PtMoSe4, sheet
functional: MS2
work function: 4.85 eV

CdHgSSe (No. 156)
functional: PET-OMat-S (machine-learned potential)
formation energy: -0.38 eV/atom

BaSrPb2O6 (No. 225)
functional: LDA
volume: 15.0 Å³/atom

manganese(II) oxide (No. 166), (0001) plane strained biaxially by -1.5%
functional: PBEsol
remark: doubtful
electron effective mass: 0.32 m_e

Mg2GeSiO6 (No. 146), +1% equibiaxial strain in (0001), other strain components zero
functional: PBE
calculated smallest direct gap: 4.522 eV

Co3Pd2Ni3 (No. 6)
functional: PBE
shortest distance from Ni to its first shell of neighbours: 2.448 Å
longest distance from Ni to its first shell of neighbours: 2.678 Å

β-germanium nitride (No. 176)
functional: GLLB-SC
calculated band gap: 3.42 eV

FePtNi6 (No. 225)
functional: WC
calculated band gap: 0.00 eV

Ge2C3 (No. 160), (0001) plane strained biaxially by -3%
functional: rVV10
volume: 11.0 Å³/atom

CaIn (No. 221)
functional: r2SCAN
mean Fermi velocity: 9.534 10⁵ m/s
shear modulus (Hill average): 24.18 GPa
Young's modulus (Hill average): 59.95 GPa
elastic constant C11: 53.58 GPa
elastic constant C12: 30.77 GPa
elastic constant C44: 39.78 GPa

CaGaAlTe4 (No. 23)
functional: MACE-MPA-0 (machine-learned potential)
shear modulus (Hill average): 11.93 GPa
Young's modulus (Hill average): 30.99 GPa

MnGeO4 (No. 65), fixed MnSnO4 cell
functional: LDA+U
magnetic moment: 0.50 μB/atom